First-principles data

When a two-dimensional (2D) nanosheet of AsSe2 (C2/m) (3-layer-thick film) is calculated with HSE06+D3, the ionization energy is 5.11 eV.